Calculated properties

compound	symmetry	theory	remark	formation energy referenced to the P4/mmm phases of Ba2HfZrO6 and Ba2HfZrS6 [meV per atom]
Ba2HfZrS3O3	Cmmm, #65	AM05	doubtful: it includes the strain energy of another functional's geometry	183.1